Calculated properties

Calculations on the niobium–hafnium neutral-atom pair in isolation (b = 0 trajectory on the lowest electronic state found, as a function of relative translational energy) with scalar-relativistic r²SCAN (remark: not checked against measurements) yield a distance of closest approach (at 300 eV) of 0.931 Å, a distance of closest approach (at 1000 eV) of 0.699 Å and a distance of closest approach (at 3000 eV) of 0.517 Å. Calculations on an O atom (neighbours Zn at 2.00 Å (which has 4 O), In at 2.13 Å (5 O), In at 2.14 Å (6 O); H at 2.27 Å; 2.27 Å from the defect) at interstitial H (charge 0; as H on metal; nearest metals Zn at 1.9 Å, In at 2.1 Å, In at 2.4 Å, Zn at 2.8 Å and In at 3.3 Å) in a-InGaZnO (In:Ga:Zn = 3:1:2) with HSE06 on r²SCAN geometries (remark: a learned potential made the glass; the structure isn't a minimum in HSE06; this form is never the stable one in HSE06) yield a net s spin on the atom (in its PAW sphere) of 0.006 electrons and a net p spin on the atom (in its PAW sphere) of 0.159 electrons. Calculations on the reaction Sc* + TMEDA(g) → Sc(TMEDA)* (TMEDA = tetramethylethylenediamine) at a top Sc atom (originally bonded to 5 F) on ScF3(100) at its fivefold site (1.62 nm² cell) with ωB97M-V//r²SCAN+rVV10 (remark: not checked against measurements) yield a reaction energy of the ligand's uptake of -2.30 eV. With PBE0-D3(BJ) on r²SCAN+rVV10 geometries, we obtain for the reaction Hf-N + H2O → Hf-OH + H-N of one molecule with one Hf-N bond in amorphous Hf2Si2O5N2 (at one 2.12 Å bond picked as typical, with the attacked Hf bonded to 3 O and 2 N, and the leaving N to 1 Si and 2 Hf at angles of 99° and 135° to the bond) (remark: barely checked against measurements; a learned potential made the glass; probably about 0.2 eV too low, to judge by coupled cluster on molecules; the search is unsure in glasses with a metal; the attacked bond doesn't fully break) a transition-state energy (relative to the free gas and the empty glass) of 0.75 eV and an activation barrier (from the molecule's lowest state beside the bond) of 0.47 eV. With scalar-relativistic r²SCAN, we obtain for the beryllium–yttrium neutral-atom pair in isolation (minimum-energy electronic state among those found) an energy of the next electron configuration found above the lowest (0.35 Å apart) of 0.77 eV, an energy of the next electron configuration found above the lowest (0.6 Å apart) of 0.73 eV, an energy of the next electron configuration found above the lowest (0.7 Å apart) of 0.02 eV, an energy of the next electron configuration found above the lowest (0.8 Å apart) of 0.37 eV, an energy of the next electron configuration found above the lowest (0.9 Å apart) of 0.46 eV and an energy of the next electron configuration found above the lowest (1 Å apart) of 0.42 eV. With r²SCAN+rVV10, we obtain for the reaction SiMe3(NMe2) → SiMe3* + NMe2* (dissociative adsorption) on bare TiN(100) (1.16 nm² cell) a zero-point correction to the transition-state energy (relative to the separated reactants) of -0.05 eV and a zero-point correction to the reaction energy (from the separated reactants to the product) of -0.02 eV. Calculations on an O atom (bonded to 3 In and 1 Ga at 2.06 to 2.38 Å) in a-InGaZnO (In:Ga:Zn = 4:1:1) (undefected host, quenched structure no. 1) with LAK on r²SCAN geometries (remark: such values missed their lab check; a learned potential made the glass) yield a quadrupole coupling C_Q of ¹⁷O of 1.81 MHz. With transition-state theory on PBE0-D3(BJ), we obtain for the gas-phase reaction GeH3Cl → GeH2 + HCl (remark: not checked against measurements; the saddle lies below the separated products) a log10 of the high-pressure rate constant in s⁻¹ (200 °C) of -9.8, a log10 of the high-pressure rate constant in s⁻¹ (300 °C) of -5.6 and a log10 of the high-pressure rate constant in s⁻¹ (400 °C) of -2.6. Calculations on one triplet O2 molecule in hydrogen-free silicon oxycarbide glass with 9 atomic percent carbon (simulated as Si42C10O64) (bottleneck of one supercell, Si6C1O5 ring, centered 1.7 Å from the nearest atom of the pristine host, shortest guest–host distance 2.31 Å for O···O) with PBE0-D3(BJ) on r²SCAN+rVV10 geometries (remark: not checked against measurements; the glass is a bond-switching model; the search can miss sites where the gas takes an electron or reacts) yield a barrier to permeation (highest point of the easiest path through the glass, relative to the free gas) of 2.37 eV and a barrier to diffusion (highest point of the easiest path through the glass, relative to the lowest site) of 2.59 eV. Calculations on the gas-phase reaction GaMe2(NEtMe) → GaMe2 + NEtMe with a collision-limit estimate on r²SCAN-D4//PBE0-D3(BJ) (remark: not checked against measurements) yield a log10 of an upper bound on the high-pressure rate constant in s⁻¹ (200 °C) of -14.3, a log10 of an upper bound on the high-pressure rate constant in s⁻¹ (300 °C) of -8.4 and a log10 of an upper bound on the high-pressure rate constant in s⁻¹ (400 °C) of -4.3. Calculations on the reaction CH3CH* → CH2CH* + H* on Co/Si-terminated CoSi2(110) with rev-vdW-DF2 yield a C-H distance in the transition state (breaking bond) of 1.62 Å, a magnitude of the transition state's imaginary frequency (rigid slab) of 804 cm-1, a net Bader charge on the adsorbate in the transition state of -0.87 e and a zero-point correction to the forward barrier of -0.12 eV. With CCSD(T)//PBE0-D3(BJ), we obtain for the gas-phase reaction PI3 + NH3 → PI2(NH2) + HI (remark: not checked against measurements; the barrier from the reactants' complex may be much higher) an activation enthalpy at 298 K (one step, from separated reactants) of 35.5 kJ/mol.